DFT results

Within r2SCAN+rVV10, initially clean MgO(100) with 17.0 adsorbed HF molecules per nm² (1.41 nm² surface cell) (remark: a rebuilt layer, which a real surface needn't reach; from a provisional projection) is found to have an average ICOHP per intact O–Mg backbond prior to modification, for raised surface O coordinated to 1 added H of -1.41 eV and an avg. intact O-Mg back-bond ICOHP (after modification, lifted surface O bonded to 1 added H) of -1.44 eV.